We ran rev-vdW-DF2 on Ge₂Bi₂Te₅ (space group R3m, rhombohedral) (uniaxial strain ε = -1% along [1-100]) and found that its strain energy is 0.555 meV per atom and its longitudinal stress in uniaxial tension (+) or compression (−) is -0.534 GPa.
We ran DFT (PBE) on HfZrSe₄ (space group R-3m, rhombohedral) (remark: doubtful: it includes the strain energy of another functional's geometry) and found that its formation energy is -1.01 eV per atom.